Q: What does ωB97X-D3(BJ) give for gaseous CdF2⁻ (doublet, anion of: cadmium difluoride)?
A: The vibrational zero-point energy is 0.056 eV.

Task: estimate the r2SCAN ΔSCF on r2SCAN+rVV10 geometries result for an F atom (bonded to Si of the surface; one of 2 alike) of reacted XeF2 (split into Xe (with no bond to the surface) and 2 × F (on Si)) on bare CoSi2(111), ending in a Si-Co-Si trilayer (coverage 0.91 per nm²) (remark: its lab check passed, but had no case like this; other products may be lower).
Answer: F 1s core-level binding energy relative to EF (calibrated against one experimental peak) 684.61 eV